[DFT (r2SCAN)] Mg2AgIn2 in Amm2: spectral reflectance R(λ) at 450 nm = 84 %, spectral reflectance R(λ) at 550 nm = 83 %, spectral reflectance R(λ) at 633 nm = 79 %, spectral reflectance R(λ) at 650 nm = 78 %
[DFT (r2SCAN)] ScNiRuIn in Pmmm, No. 47: spectral reflectance R(λ) at 450 nm = 45 %, spectral reflectance R(λ) at 550 nm = 49 %, spectral reflectance R(λ) at 633 nm = 55 %, spectral reflectance R(λ) at 650 nm = 56 %
[DFT (r2SCAN)] AgSn5 in Cmmm: spectral reflectance R(λ) at 450 nm = 84 %, spectral reflectance R(λ) at 550 nm = 82 %, spectral reflectance R(λ) at 633 nm = 82 %, spectral reflectance R(λ) at 650 nm = 81 %
[DFT (r2SCAN)] Tm4B3C4 in P-1, No. 2: spectral reflectance R(λ) at 450 nm = 29 %, spectral reflectance R(λ) at 550 nm = 30 %, spectral reflectance R(λ) at 633 nm = 31 %, spectral reflectance R(λ) at 650 nm = 31 %
[DFT (r2SCAN)] Rh6Zn5Ga in Cmmm, No. 65: spectral reflectance R(λ) at 450 nm = 50 %, spectral reflectance R(λ) at 550 nm = 48 %, spectral reflectance R(λ) at 633 nm = 45 %, spectral reflectance R(λ) at 650 nm = 45 %
[DFT (r2SCAN)] NbCuZn11 in C2/m, No. 12: spectral reflectance R(λ) at 450 nm = 57 %, spectral reflectance R(λ) at 550 nm = 55 %, spectral reflectance R(λ) at 633 nm = 50 %, spectral reflectance R(λ) at 650 nm = 50 %
[DFT (r2SCAN)] La4AgAuN in Cmcm: spectral reflectance R(λ) at 450 nm = 46 %, spectral reflectance R(λ) at 550 nm = 51 %, spectral reflectance R(λ) at 633 nm = 54 %, spectral reflectance R(λ) at 650 nm = 54 %
[r2SCAN+rVV10] ordered MoTe0.5Se0.5S in P3m1, No. 156: spectral reflectance R(λ) at 450 nm = 47 %, spectral reflectance R(λ) at 550 nm = 43 %, spectral reflectance R(λ) at 633 nm = 41 %, spectral reflectance R(λ) at 650 nm = 41 %